When cubic Ti3NiCu2O8 (P4332) is calculated with r²SCAN+U, the density is 5.07 g/cc and the energy relative to competing phases is 64 meV per atom. When tetragonal LaSr2O3 (I4/mmm) is calculated with r²SCAN+rVV10, the volume is 16.9 Å³/atom. When tetragonal Cu3Ge (I4/mmm) is calculated with r2SCAN, the G-modulus is 48 GPa and the tensile modulus is 129 GPa. When tetragonal Al2Ga4MnTa (P-4m2) is calculated with r2SCAN, the highest magnetic moment on any atom is 3.35 Bohr magnetons, the μ_0M is 0.00 T, the abs(P(E_F)) is 0.00 % and the FM stabilisation energy against the most favourable competing order is -41 meV per magnetic atom.